Simulation summary

When tetragonal Zr5TiZn4 (space group P4/mmm) is calculated with r²SCAN, the magnetic moment is 0.00 μB/atom.
When monoclinic C2H4F2O6Pb2S2 (space group C2/c) is calculated with r²SCAN shifted to the HSE06 gap with spin–orbit coupling, the threshold energy for direct absorption of 1 per micrometer is 5.28 eV, the calculated absorption onset relative to the band gap is 0.04 eV, the threshold energy for direct absorption of 10 per micrometer is 5.33 eV, the direct contribution to the absorption coefficient at 589 nm is 0.00 per μm and the ideal solar conversion efficiency of a 0.5 micron thick PV cell without phonon-assisted absorption is 0.0 %.
We ran r²SCAN on BiP3O9 (space group C2221) and found that its convex hull distance ΔE_hull is 6 meV/atom, its cohesive energy per atom is 5.08 eV atom⁻¹, its crystal density is 4.26 g/cm3 and its formation energy E_f calculated with spin–orbit coupling (SOC) is -2.112 eV atom⁻¹.
We ran r²SCAN on orthorhombic ScCoB (space group Pnma) and found that its ρλ along the worst axis is 133 ×10⁻¹⁶ Ω m².
When monoclinic Tl3Ce2ZrSe6 (space group C2/m) is calculated with r²SCAN+rVV10, the magnetic moment is 0.00 μB/atom.
When rhombohedral CsK2PuF6 (space group R3) is calculated with r²SCAN+U, the magnetic moment is 0.50 μB/atom.
We ran r²SCAN on hexagonal Ca2Pt3Cu (space group P6_3/mmc) and found that its interband imaginary permittivity ε″ at 0.5 eV is 49, its interband imaginary permittivity ε″ at 0.75 eV is 36, its interband imaginary permittivity ε″ at 1 eV is 32, its interband imaginary permittivity ε″ at 1.25 eV is 24, its interband imaginary permittivity ε″ at 1.5 eV is 20 and its interband imaginary permittivity ε″ at 2 eV is 18.
When tetragonal PrRhGe3 (space group I4mm) is calculated with r²SCAN, the plasma energy ħω_p is 4.03 eV, the root-mean-square Fermi velocity is 6.39 ×10⁵ m/s, the product of resistivity and mean free path is 20.2 ×10⁻¹⁶ Ω m², the ħω_p,min is 4.00 eV, the max. plasma freq. is 4.05 eV and the ρλ product along the best axis is 18.9 ×10⁻¹⁶ Ω m².
We ran r²SCAN on Sr3Pt4Ga4 (space group I-43m) and found that its reflectance trough wavelength is 410 nm and its reflectance at the dip minimum is 34 %.
We ran r²SCAN on hexagonal AmZn5 (space group P6/mmm) and found that its width of the photon-energy range with hyperbolic dispersion is 0.00 eV and its mean ε2 over 800–2500 nm (interband only, no Drude term) is 44.
When Ti6PtGa5 (space group Immm) is calculated with r²SCAN (remark: metallic, and in good metals electrons carry most of the heat), the ratio of bulk modulus to shear modulus is 1.90, the longitudinal elastic wave velocity (vl) is 5.53 km/s, the shear sound velocity is 3.08 km/s, the Debye sound velocity vD is 3.43 km/s, the T_Debye is 409 K and the κ_min is 1.0 W/m·K.
When orthorhombic Sr2V2O7 (space group Cmc2_1) is calculated with r²SCAN shifted to the HSE06 gap, the index of refraction for a-polarized light (589 nm) is 2.43, the nb(589 nm) is 2.31 and the refractive index nc at 589 nm is 2.31.